Simulation summary

CsHf2Br9 [P2/c], Se substituting for Br (site 2 of 5), 1 in 36 | DFT-PBEsol | calculated largest gap near EF: 1.902 eV | calculated electronic gap between occupied and empty levels: 0.412 eV